First-principles data

hexagonal Al3Ir2Y in P6/mmm, No. 191 was studied in DFT-PBEsol, where its resistivity ρ at 300 K equals 22.1 μΩ·cm.
Within HSE12, orthorhombic ZnTiSi in Cmcm, No. 63 is found to have an average volume per atom of 15.0 Å^3/atom.